Calculated properties

With r²SCAN+rVV10//rev-vdW-DF2, we obtain for AlHF2* → AlHF* + F* on Mo(110) (remark: this method puts whole depositions too far uphill; a bond is so stretched that an adsorbate may be little more than its pieces) a ΔE of reaction with adsorbates at infinite separation of 0.49 eV.

With r²SCAN on r²SCAN+rVV10 geometries, we obtain for a C atom (bonded to 2 H, C and In; one of 3 alike) of gaseous triethylindium (InEt3) (isolated molecule) a Bader effective charge of carbon in the ground state of -0.34 e and a final-state Bader charge of C, including the core-hole charge of -1.14 e.

Calculations on the dissociation of SiCl2CH3* into SiClCH3* and Cl* on Si-terminated hexagonal MoSi2(10-11) with rev-vdW-DF2 (remark: not checked against measurements) yield a ΔE of reaction with adsorbates at infinite separation of -0.72 eV.

With scalar-relativistic r²SCAN, we obtain for an isolated Sb⁰–Sb⁰ atom pair (lowest electronic state found) an ε_HOMO(R = 2.4 Å) of -6.18 eV.

With r²SCAN on r²SCAN+rVV10 geometries, we obtain for a surface Ru atom (bonded to 2 H and 9 Ru, and to N of the adsorbate; 0.1 Å above the adsorbate-free surface's top heavy atom) beside reacted NH2 (turned into NH3 (with H from the slab, on Ru)) on Ru(0001) with one fcc-bound H atom per top-layer Ru atom (coverage 0.99 per nm²) (remark: other products may be lower) a Bader effective charge of ruthenium in the ground state of 0.26 e and a final-state Bader charge of Ru, including the core-hole charge of -0.05 e.

Calculations on the isolated neutral F–Fe diatomic system (lowest electronic state found, relative to the separate atoms) with scalar-relativistic Hartree-Fock (remark: not checked against measurements) yield an interaction energy at a separation of 0.9 Å of 54.21 eV, an interaction energy at a separation of 1 Å of 33.46 eV, an interaction energy at a separation of 1.1 Å of 19.47 eV, an interaction energy at a separation of 1.2 Å of 10.50 eV, an interaction energy at a separation of 1.3 Å of 4.591 eV and an interaction energy at a separation of 1.4 Å of 0.692 eV.

Calculations on the gas-phase bond fission of RuOI yielding RuI + O with r²SCAN-D4//ωB97X-D3(BJ) (remark: not checked against measurements; a ground state's spin is unsure) yield a bond cleavage energy at 0 K of 5.21 eV.

Calculations on gaseous GeCl3(NMe2)⁻ (doublet, anion of: trichloro(dimethylamino)germane) with ωB97X-D3(BJ) yield a maximum Hirshfeld Nα − Nβ on one Cl atom of 0.22 and a NMe2 Hirshfeld spin population of 0.07.

Calculations on the L12 Al3Sc(111) / CsCl-type IrAl(110) junction (listed from the bottom up, matched at 5:12 surface cells, strained by up to 1.8%, each crystal's close-packed rows turned from the last one's by 19°) with PBEsol with spin–orbit coupling + Landauer transport (remark: the same calculation in r2SCAN missed its lab check on sharp joins of pure metals; an idealized interface; a layer is distorted or partly rebuilt) yield an area-normalized resistance of 5.31 fΩ m², an average reflected fraction of electrons incident from the lower Al3Sc crystal of 76.6 %, an average reflection probability of electrons arriving from the overlying IrAl of 59.0 % and an area-normalised Landauer conductance, G/A of 0.1278 ×10¹⁵ S/m².

With ωB97X-D3(BJ), we obtain for gaseous Zr(NMe2)(OH)2 (name: (dimethylamido)dihydroxozirconium) a ZPE correction of 2.906 eV.

With r²SCAN ΔSCF, we obtain for a Zn atom (with a share of the trapped electrons; neighbours O at 1.96, 2.02 and 2.04 Å; nearest metal In at 2.63 Å; 2.3 Å from the defect) at interstitial H (charge -1; as a hydroxyl; nearest metals Zn at 2.3 Å, Zn at 2.3 Å, Zn at 2.5 Å, In at 2.7 Å and In at 3.1 Å) in amorphous oxide with a metal composition of In:Ga:Zn = 4:2:3 (remark: not checked against measurements; a learned potential made the glass; it may ionize in a larger cell; metals trap two of the electrons, and in HSE06 such forms are almost never as stable as charge +1; without the cell's charged background, about 0.2 eV higher per unit of positive charge) a Zn 2p chemical shift in binding energy, referenced to the average of all Zn sites in the defect-free film of 0.06 eV.

With r²SCAN-D4//ωB97X-D3(BJ), we obtain for gaseous CoS⁻ (quintet, anion of: cobalt monosulfide) (remark: the triplet is spin-contaminated, so the true gap may differ much; a ground state's spin is unsure) a ΔE_elec(triplet − quintet) of 0.11 eV.

Calculations on hydrogen interstitial (H_i) in a-InGaZnO4 quenched at a rate of 270 K/ps (168-atom sample no. 7) with DD-PBE0 (remark: a learned potential made the glass; the activation energy is too high, to judge by measurements) yield a minimax barrier for long-range diffusion starting at the lowest-energy site, charge state +1 of 1.44 eV.

Calculations on the reaction Al-O + H2O → Al-OH + H-O of one molecule with one Al-O bond in amorphous MgAl2O4 (at one 1.84 Å bond picked for a low transition state, with the attacked Al bonded to 5 O, and the leaving O to 2 Al and 1 Mg at angles of 94° and 141° to the bond) with r²SCAN+rVV10 (remark: not checked against measurements; a learned potential made the glass; other bonds change too; the search is unsure in glasses with a metal) yield a reactant complex energy with respect to the isolated molecule and the empty glass of -0.70 eV.

With HISS, we obtain for H_i defect in amorphous In-Ga oxide, cation ratio In:Ga = 1:2 (mean over samples) (remark: a learned potential made the glass; the activation energy is too high, to judge by measurements) a minimax barrier for long-range diffusion starting at the lowest-energy site, charge state +1 of 1.53 eV.

With CCSD(T)//ωB97X-D3(BJ), we obtain for the removal of OH from gaseous FeO(OH) to leave FeO (remark: not checked against measurements; some of this molecule's thresholds have a large triples correction; a ground state's spin is unsure) a bond cleavage energy at 0 K of 4.12 eV.

Calculations on electron-impact ion-pair formation of Sc⁺ and Cl⁻ from gas-phase ScCl with CCSD(T)//ωB97X-D3(BJ) (remark: not checked against measurements; a ground state's spin is unsure) yield a thermochemical threshold Eth(0 K) of 7.57 eV.

Calculations on the gas-phase reaction TaF4Cl → TaF3Cl + F with r²SCAN-D4//PBE0-D3(BJ) yield a bond-breaking enthalpy at 298 K of 576.4 kJ mol⁻¹.

Calculations on the gas-phase reaction BH2Me → BHMe + H with ωB97M-V//PBE0-D3(BJ) (remark: not checked against measurements) yield a bond-breaking enthalpy at 298 K of 439.8 kJ mol⁻¹, a reaction Gibbs energy, ΔrG, at T = 298 K and p = 1 bar of 405 kJ mol⁻¹, a reaction Gibbs energy, ΔrG, at T = 500 K and p = 1 bar of 381 kJ mol⁻¹ and a reaction Gibbs energy, ΔrG, at T = 700 K and p = 1 bar of 356 kJ mol⁻¹.

With r2SCAN meta-GGA, we obtain for a Zn atom (bonded to 4 O; 3.40 Å from the defect) at interstitial H (charge -1; as H on metal; nearest metals Zn at 1.7 Å, Zn at 1.7 Å, In at 2.7 Å, In at 3.2 Å and Zn at 3.4 Å) in amorphous oxide with a metal composition of In:Ga:Zn = 2:1:2 (remark: such values missed their lab check; a learned potential made the glass; usually not the lowest form at this charge) a ⁶⁷Zn quadrupolar coupling constant C_Q of 25.0 MHz and an electric field gradient asymmetry parameter of 0.88.

With ωB97M(2)//PBE0-D3(BJ), we obtain for the gas-phase reaction ZnMe(NHMe) → ZnHMe + HN=CH2 (remark: not checked against measurements) a reaction enthalpy at 298 K of 120.1 kJ mol⁻¹.

Calculations on the gas-phase reaction Sb(nPr)3 → Sb(nPr)2 + nPr with ωB97M(2)//PBE0-D3(BJ) yield a bond-breaking enthalpy at 298 K of 245.3 kJ mol⁻¹.

With PBE0-D3(BJ), we obtain for the gas-phase reaction Al(iBu)3 + NH3 → Al(iBu)2(NH2) + isobutane (remark: not checked against measurements) a reaction enthalpy at 298 K of -97.3 kJ mol⁻¹ and a reaction entropy at 298 K and 1 bar of 25 J/(mol K).

With rev-vdW-DF2, we obtain for Ni(CH3NC(CH3)NCH2)(Me-amd) adsorbed on Al/Ni-terminated NiAl(110) (Me-amd: N,N'-dimethylacetamidinate) a shortest Ni(adsorbate)–Ni(surface) bond length of 2.47 Å, a shortest Ni-Al distance (adsorbate Ni, surface Al) of 2.49 Å, a shortest C-Ni distance (adsorbate C, surface Ni) of 2.00 Å, a shortest N-Al distance (adsorbate N, surface Al) of 1.93 Å, a shortest N-Ni distance (adsorbate N, surface Ni) of 2.11 Å and a r_max(C–N), adsorbate-internal bonds of 1.48 Å.